Computed values

Within rev-vdW-DF2, the band of the symmetric C-H stretch of CH3 bonded to N (2 modes per cell) at the reacting site before the step O-Hf(C5H5)(NMe2)(OH)* + H2O → O-Hf(C5H5)(OH)2* + HNMe2 (earlier: HfCp(NMe2)3 binds at O-H and loses NMe2 as HNMe2, then H2O replaces the grafted group's NMe2 with OH, releasing HNMe2) on OH-terminated α-cristobalite SiO<sub>2</sub>(101) with 4.9 single Si-OH groups per nm² (cell covering 1.6 square nanometres) is found to have an average length of the bonds undergoing the stretching vibration of 1.109 Å.